Computed values

formula  symmetry  functional  lowest ω_opt(Γ) (< 0 if imaginary) [1/cm]
Cu2SiS2Te  Imm2, no. 44  PET-OMat-S+D3(BJ) (machine-learned potential)  62.18